First-principles data

At the r²SCAN level, S$_{\mathrm{i}}$ migration in hexagonal tungsten carbide (P$\bar{6}$m2) (ground state S on an C site with that C atom ejected, highest saddle for diffusion in the (001) plane, S coordinated by 3 C and 2 W) shows a lower vibrational energy ħω of S perpendicular to the migration path (host atoms fixed) of 55 meV and a vibrational quantum of S for the higher of two modes orthogonal to the reaction coordinate (rigid host) of 65 meV.